DFT results

| Formula | Symmetry | Case | lab value | Method | Remark | Calculated band gap [eV] |
|---|---|---|---|---|---|---|
| BaAu | #62 | - | - | r2SCAN+rVV10 | - | 0.00 |
| Tl2HgSnTe4 | I-42m | - | - | HSE06 hybrid DFT | - | 0.47 |
| LaTiSb3 | #57 | - | - | r2SCAN+rVV10 | - | 0.00 |
| AlGeP | #156 | - | - | r2SCAN+rVV10 | - | 0.95 |
| Pd8Ga2Te | #12 | - | - | r2SCAN meta-GGA | - | 0.00 |
| Sr2TmNbO6 | #44 | - | - | HSE06 hybrid DFT | 4f levels left out | 4.55 |
| zincblende GaSb | #216 | - | band gap 0.72 eV (cubic, 300 K) | HSE06 hybrid DFT | - | 0.77 |
| Gd3CuO6 | #2 | - | - | HSE06 hybrid DFT | - | 2.17 |
| La15Ni20P20O10Cl | I4 | no spin | - | r2SCAN meta-GGA | - | 0.00 |
| Ba2InNbO6 | #225 | start: r²SCAN | - | GW (G0W0 from r2SCAN) | - | 5.56 |
| Cu4TiS4 | I-42m | - | - | r2SCANh | - | 2.24 |
| Lu12Ta3ReO28 | #5 | - | - | HSE06 hybrid DFT | - | 2.15 |
| Pb2Lu2O7 | #227 | - | - | HSE06 hybrid DFT | - | 2.22 |
| MgGa2SnN4 | Pc | - | - | r2SCANh | - | 2.50 |
| Ga2GeS | #122 | - | - | DD-r2SCANH with spin-orbit coupling | - | 1.59 |
| ordered Mg0.2Zn0.8S | #156 | - | - | HSE06 hybrid DFT | - | 3.45 |